Computed values

compound; symmetry; case; method; remark; result; lab value
Ca₃ScAu₄; #123; (001) in-plane biaxial strain of -1.5%; DFT-r2SCAN; -; computed band gap 0.00 eV; -
AlInPSb; Pm; -; MACE-MPA-0 (machine-learned potential); -; compression modulus 58 GPa; -
Zn2SnGeAs4; Ama2; -; SevenNet-0 (machine-learned potential); -; enthalpy of formation -0.16 eV atom⁻¹; -
stannite-type Cu₂ZnGeTe₄; -; -; DFT-r2SCAN; -; average volume per atom 27.2 Å³ per atom; -
C₁₄N₂H₆SeS; #1; at a pressure of 6 GPa; r2SCAN+D3(BJ); -; "lattice constant a 3.432 angstrom; b-axis lattice constant 5.384 angstrom; c 11.89 angstrom; density ρ 2.399 g/cm³; mean nearest-neighbour distance 1.250 angstrom; minimum distance from Se to its nearest neighbors 1.851 angstrom"; -
Mg₃PdAu₅Zn₃; #44; uniaxial strain ∥ [100]: +1%; DFT-HSE06; -; computed band gap 0.00 eV; -
carbon diselenide; #60; -; HSE06+D3; -; computed band gap 3.14 eV; -
ordered ZnS₀.₅Te₀.₅; #122; -; DFT-r2SCAN; -; "elastic stiffness c33 87.22 GPa; elastic stiffness c44 41.88 GPa; isotropic Poisson ratio (VRH) 0.291; longitudinal sound speed in the polycrystalline material 4.480 km s⁻¹; transverse wave speed c_T in a polycrystalline solid 2.432 km s⁻¹; Debye temperature Θ_D from the average sound velocity 281.2 K"; -
Ir2Tl5; C2/c; -; DFT-r2SCAN; -; average volume per atom 23.7 Å³ per atom; -
Na₂Se₅; #12; sheared by +0.75% between the [001] and [010] axes; DFT-r2SCAN; -; "median photon energy of the optical transitions 2.713 eV; strain energy 0.016 meV/atom; shearing stress 0.029 GPa"; -
HfTa₂W₈; #12; -; DFT-PBEsol; -; N(E) within ~0.4 eV of E_F 0.511 states/eV per atom; -
Fe₂IrZn; #65; magnetic configuration: parallel; rMS-RPBEl; -; net magnetization 1.40 μB/atom; -
Mn2Fe4CoNi5; Pmm2; -; DFT-HSE06; -; net magnetization 2.01 μB/atom; -
chalcopyrite AgAlS2; I-42d; -; vdW-DF2; -; conduction-band effective mass 0.21 mₑ; -
FeCo₂In; #123; -; DFT (LDA); -; enthalpy of formation 0.13 eV atom⁻¹; -
In5GaSe8; I-4; -; MACE-MPA-0 (machine-learned potential); -; "elastic stiffness c44 9.90 GPa; isotropic Poisson ratio (VRH) 0.364; longitudinal sound speed in the polycrystalline material 2.946 km s⁻¹; transverse wave speed c_T in a polycrystalline solid 1.363 km s⁻¹; Debye temperature Θ_D from the average sound velocity 150.9 K"; -
NbSi7C3Ge5; R3m; -; DFT-r2SCAN; -; "density ρ 4.133 g/cm³; mean nearest-neighbour distance 2.128 angstrom; lattice constant a 3.620 angstrom; c 73.17 angstrom; average nearest-neighbor distance at the 3-coordinate Nb site 2.166 angstrom"; -
V₃PtN; #221; -; DFT-r2SCAN; -; enthalpy of formation -0.89 eV atom⁻¹; -
PuIn₂; #227; -; DFT (LDA); -; average volume per atom 23.6 Å³ per atom; -
Pb3Si2O7; R-3c; -; DFT (LDA); doubtful: it includes the strain energy of another functional's geometry; enthalpy of formation -2.32 eV atom⁻¹; -
Mn₂Ir₂Co₂GaSi; #115; (001) in-plane biaxial strain of +0.75%; PBEsol+DMFT; -; "maximum long-time d-shell magnetic moment in the paramagnetic phase 3.604 Bohr magnetons; largest instantaneous d-shell moment m_inst 3.757 Bohr magnetons"; -
ErPdAs; #216; -; MS-B86bl; -; average volume per atom 21.0 Å³ per atom; -
BaGe₃O₄; #190; -; DFT-r2SCAN; -; average volume per atom 17.0 Å³ per atom; -
Ba₂CoZnO₂S₂; #156; -; WC; -; average volume per atom 20.5 Å³ per atom; -
NiPdIn₂; #25; -; GAM; -; N(E) within ~0.4 eV of E_F 0.441 states/eV per atom; -
plattnerite (lead dioxide); -; (001) in-plane biaxial strain of +1%; DFT-HSE06; -; computed band gap 0.21 eV; unstrained PbO2 (β, P42/mnm): optical gap 1.7 eV
Ga₂Al₄Sb₃As₃; #156; -; DFT (LDA); -; conduction-band effective mass 0.12 mₑ; -
PbSnZnTe3; Imm2; -; DFT-HSE06; -; computed band gap 0.00 eV; -
CrFe2Pd; Fm-3m; -; PET-OMat-S (machine-learned potential); not the ground state; "elastic stiffness c11 73.32 GPa; elastic stiffness c12 189.5 GPa; elastic stiffness c44 58.68 GPa"; -
Ti3Mo5; P4/mmm; -; DFT-r2SCAN; -; "lattice constant a 3.143 angstrom; c 12.70 angstrom; density ρ 8.252 g/cm³; mean nearest-neighbour distance 2.694 angstrom; minimum distance from Ti to its nearest neighbors 2.716 angstrom; longest Ti–X distance (X = first-shell neighbor) 3.143 angstrom"; -
CaAg6Ge2; P4/mmm; -2% biaxial strain in the (001) plane; HSE12s; -; average volume per atom 19.3 Å³ per atom; -
RbK₄CuAs₂; #166; -; PET-MAD-S 1.6 (machine-learned potential); -; "modulus of rigidity (Hill average) 8.55 GPa; aggregate Young's modulus Y (VRH) 22.45 GPa; elastic stiffness c11 37.84 GPa; elastic stiffness c12 15.20 GPa; elastic stiffness c13 5.71 GPa; elastic stiffness c33 50.59 GPa"; -